{"compound": "CoFe", "space_group": "R3̄m", "method": "DFT-r2SCAN", "remark": "doubtful: it includes the strain energy of another functional's geometry", "heat of formation [eV atom⁻¹]": 0.02}
{"compound": "Si7Ge", "space_group": "Cm", "method": "DFT-PBEsol", "heat of formation [eV atom⁻¹]": 0.01}
{"compound": "CoMnNiPt", "space_group": "Pmmm", "method": "SevenNet-0 (machine-learned potential)", "heat of formation [eV atom⁻¹]": -0.12}
{"compound": "Mg3Zn4O7", "space_group": "R3m", "system": "R3m order with 43% unlike pairs", "method": "DFT-PBEsol", "heat of formation [eV atom⁻¹]": -2.00}
{"compound": "WTiO4", "space_group": "Cmmm", "method": "PW91", "remark": "doubtful: it includes the strain energy of another functional's geometry", "heat of formation [eV atom⁻¹]": -2.46}
{"compound": "PtS₄Ta", "space_group": "P2/m", "method": "PET-MAD-S 1.6 (machine-learned potential)", "remark": "doubtful: it includes the strain energy of another functional's geometry", "heat of formation [eV atom⁻¹]": -0.75}
{"compound": "Pb₅SiSn₂", "space_group": "P3m1", "method": "DFT-r2SCAN", "heat of formation [eV atom⁻¹]": 0.25}
{"compound": "FeNi₂Pt", "space_group": "Pmm2", "method": "LAK", "remark": "doubtful: it includes the strain energy of another functional's geometry", "heat of formation [eV atom⁻¹]": -0.19}
{"compound": "Li2RhAlO4", "space_group": "P-3m1", "method": "DFT-PBEsol", "heat of formation [eV atom⁻¹]": -1.81}
{"compound": "Ag2Sb", "space_group": "P4/nmm", "method": "PET-OMat-S (machine-learned potential)", "heat of formation [eV atom⁻¹]": 0.02}
{"compound": "Pb2ZrTiO6", "space_group": "P4/mmm", "method": "SevenNet-l3i5 (machine-learned potential)", "heat of formation [eV atom⁻¹]": -2.32}
{"compound": "Cd₂MgS₄Zn", "space_group": "Cm", "method": "PET-OMat-S (machine-learned potential)", "heat of formation [eV atom⁻¹]": -0.86}
{"compound": "HgMgSe2", "space_group": "P3m1", "method": "DFT-PBEsol", "heat of formation [eV atom⁻¹]": -0.69}
{"compound": "ordered Sn₀.₅Ge₀.₅", "space_group": "P6₃mc", "method": "DFT-r2SCAN", "heat of formation [eV atom⁻¹]": 0.05}
{"compound": "4H-SZn", "system": "input structure: variant 1 in space group P63mc", "method": "DFT-PBE", "heat of formation [eV atom⁻¹]": -0.80, "observed": "SZn (zincblende, F-43m): formation enthalpy -206 kJ/mol, or -1.068 eV/atom (298.15 K)"}
{"compound": "Mo2Cr2CN3", "space_group": "P3m1", "method": "DFT-r2SCAN", "remark": "doubtful: it includes the strain energy of another functional's geometry", "heat of formation [eV atom⁻¹]": -0.38}
{"compound": "GaInNi₂O₅", "space_group": "P6₃/mmc", "method": "PBE+U", "heat of formation [eV atom⁻¹]": -1.45}
{"compound": "Bi₂Zn₃", "space_group": "Pn3̄m", "method": "DFT-PBE", "remark": "doubtful: it includes the strain energy of another functional's geometry", "heat of formation [eV atom⁻¹]": 0.27}
{"compound": "Co₂In₄Sc₅", "space_group": "Pbam", "method": "DFT-PBE", "heat of formation [eV atom⁻¹]": -0.46}
{"compound": "N₂SiZn", "space_group": "R3m", "method": "SCAN", "remark": "doubtful: it includes the strain energy of another functional's geometry", "heat of formation [eV atom⁻¹]": -0.60}
{"compound": "Ni₂Ru₃", "space_group": "P3̄m1", "method": "MACE-MPA-0 (machine-learned potential)", "heat of formation [eV atom⁻¹]": 0.55}
{"compound": "LiNbO₂", "space_group": "P6̄m2", "method": "DFT-PBEsol", "heat of formation [eV atom⁻¹]": -1.96}
{"compound": "CuHf", "space_group": "Pm-3m", "method": "DFT-PBEsol", "heat of formation [eV atom⁻¹]": -0.09}
{"compound": "TiCoSi", "space_group": "P-62m", "method": "DFT (LDA)", "remark": "doubtful: it includes the strain energy of another functional's geometry", "heat of formation [eV atom⁻¹]": -0.88}